First-principles data

Ba2MgIn3 (Cm) by r2SCAN+rVV10 → density ρ 5.50 g/cm³, E_hull (compound itself excluded from the hull) 3 meV per atom, crystal binding energy relative to isolated atoms 2.91 eV atom⁻¹, DOS at the Fermi level 0.47 per eV per atom
white P (P-1, No. 2) by r2SCAN+rVV10 → density ρ 1.97 g/cm³, E_hull (compound itself excluded from the hull) 173 meV per atom, crystal binding energy relative to isolated atoms 3.38 eV atom⁻¹; vs experimental value: density = 1.88 g/cm³ (white, β); P (phase not stated): cohesive energy = 331 kJ/mol (atomization enthalpy at 0 K)
Zn2Ag10La (C2/m, No. 12) by r2SCAN → density ρ 9.33 g/cm³, E_hull (compound itself excluded from the hull) 9 meV per atom, crystal binding energy relative to isolated atoms 2.85 eV atom⁻¹, DOS at the Fermi level 0.39 per eV per atom
BaSrMgWO6 (F-43m) by r2SCAN+rVV10 → density ρ 6.89 g/cm³, E_hull (compound itself excluded from the hull) 11 meV per atom, crystal binding energy relative to isolated atoms 6.22 eV atom⁻¹
Sc3GaS (Pnma) by r2SCAN → density ρ 3.96 g/cm³, E_hull (compound itself excluded from the hull) 25 meV per atom, crystal binding energy relative to isolated atoms 4.72 eV atom⁻¹, DOS at the Fermi level 0.53 per eV per atom
G-phase Ta6Fe16Si7 (Fm-3m) by r2SCAN → density ρ 9.94 g/cm³, E_hull (compound itself excluded from the hull) 54 meV per atom, crystal binding energy relative to isolated atoms 5.66 eV atom⁻¹, DOS at the Fermi level 0.55 per eV per atom
GaSiO3 (C2/c) by r2SCAN → density ρ 4.33 g/cm³, crystal binding energy relative to isolated atoms 5.53 eV atom⁻¹
Ga3PtY4 (Imm2, No. 44) by r2SCAN → density ρ 6.73 g/cm³, E_hull (compound itself excluded from the hull) 20 meV per atom, crystal binding energy relative to isolated atoms 4.73 eV atom⁻¹, DOS at the Fermi level 0.57 per eV per atom